silver arsenate in P-43n, no. 218 by a calculation of effective masses (r2SCAN on HSE06's structure, without spin-orbit coupling) -> mean hole effective mass mh* 1.90 m₀, DOS effective mass of electrons mde 0.28 m₀, minimum directional electron effective mass 0.29 m₀, largest principal value of the conduction-band effective mass tensor 0.29 m₀, splitting between the lowest and next conduction bands at the conduction band minimum 4.39 eV, DOS effective mass md* for holes 4.08 m₀
CaSnI4 in Pmm2, no. 25 by a calculation of effective masses (r2SCAN on HSE06+D3's structure, without spin-orbit coupling) -> mean hole effective mass mh* 0.54 m₀, DOS effective mass of electrons mde 1.10 m₀, minimum directional electron effective mass 0.09 m₀, largest principal value of the conduction-band effective mass tensor 23.58 m₀, splitting between the lowest and next conduction bands at the conduction band minimum 1.35 eV, DOS effective mass md* for holes 0.86 m₀
CaTiN2 in P4/nmm, no. 129 by a calculation of effective masses (r2SCAN on HSE06's structure, without spin-orbit coupling) -> mean hole effective mass mh* 0.59 m₀, DOS effective mass of electrons mde 1.12 m₀, minimum directional electron effective mass 0.23 m₀, splitting between the lowest and next conduction bands at the conduction band minimum 1.72 eV, DOS effective mass md* for holes 1.26 m₀, effective hole mass mh* along the direction of smallest mass 0.44 m₀
NaTaO2 in P6_3/mmc, no. 194 by r2SCAN, averaged at 300 K -> mean hole effective mass mh* 0.71 m₀
Mn3SeS2 in Imm2, no. 44 by r2SCAN+rVV10, averaged at 300 K -> mean hole effective mass mh* 1.55 m₀
ZnGa2O4 in Imma by r2SCAN, averaged at 300 K -> mean hole effective mass mh* 2.35 m₀
InTeCl in Pnnm by a calculation of effective masses (r2SCAN on HSE06+D3's structure, without spin-orbit coupling) -> mean hole effective mass mh* 0.97 m₀, DOS effective mass of electrons mde 0.26 m₀, minimum directional electron effective mass 0.18 m₀, largest principal value of the conduction-band effective mass tensor 0.38 m₀, splitting between the lowest and next conduction bands at the conduction band minimum 0.49 eV, DOS effective mass md* for holes 1.87 m₀
thallium antimony sulfide in Cm, no. 8 by r2SCAN, averaged at 300 K -> mean hole effective mass mh* 0.30 m₀
lead cyanamide in Pnma, no. 62 by r2SCAN+rVV10, averaged at 300 K -> mean hole effective mass mh* 0.90 m₀
ZnAlSbSe in Pmn2_1, no. 31 by a calculation of effective masses (r2SCAN on HSE06's structure, without spin-orbit coupling) -> mean hole effective mass mh* 0.33 m₀, DOS effective mass of electrons mde 0.13 m₀, minimum directional electron effective mass 0.13 m₀, largest principal value of the conduction-band effective mass tensor 0.14 m₀, splitting between the lowest and next conduction bands at the conduction band minimum 0.57 eV, DOS effective mass md* for holes 0.85 m₀
Cd5Te4I2 in Cm, no. 8 by r2SCAN, averaged at 300 K -> mean hole effective mass mh* 1.03 m₀
Sr3In2P4 in Pnnm, no. 58 by r2SCAN+rVV10, averaged at 300 K -> mean hole effective mass mh* 0.48 m₀
PdSBr2 in P-1, no. 2 by a calculation of effective masses (r2SCAN on HSE06+D3's structure, without spin-orbit coupling) -> mean hole effective mass mh* 1.37 m₀, DOS effective mass of electrons mde 3.63 m₀, minimum directional electron effective mass 0.51 m₀, largest principal value of the conduction-band effective mass tensor 8.15 m₀, splitting between the lowest and next conduction bands at the conduction band minimum 0.24 eV, DOS effective mass md* for holes 2.94 m₀
Zn3SeS2 in Pmn2_1, no. 31 by r2SCAN, averaged at 300 K -> mean hole effective mass mh* 0.53 m₀
BaMgSi in Pnma by r2SCAN+rVV10, averaged at 300 K -> mean hole effective mass mh* 0.36 m₀
defect chalcopyrite mercury indium selenide by a calculation of effective masses (r2SCAN on HSE06's structure, without spin-orbit coupling) -> mean hole effective mass mh* 0.79 m₀, DOS effective mass of electrons mde 0.13 m₀, minimum directional electron effective mass 0.13 m₀, largest principal value of the conduction-band effective mass tensor 0.16 m₀, splitting between the lowest and next conduction bands at the conduction band minimum 2.07 eV, DOS effective mass md* for holes 1.71 m₀